Crystal	Case	Method	Remark	Adsorbate binding energy (negative = attractive) [eV]
H2 adsorbed on Ru(0001) already carrying 2.9 CH2CHCH2 adsorbates per square nanometre	1.02 nm² cell	rev-vdW-DF2	this method missed its lab check on clean surfaces	-0.43